Calculated properties

Q: What does DFT (PBEsol) give for a Nb adatom on Re(0001) (remark: the same calculation in r2SCAN+rVV10 missed its lab check on metal adatoms)?
A: The adsorption energy from the free atom (negative if bound) is -6.931 eV.

Task: estimate the RPBE result for a F adatom on Nb(110) (remark: not checked against measurements).
Answer: adsorption energy from the free atom (negative if bound) -5.327 eV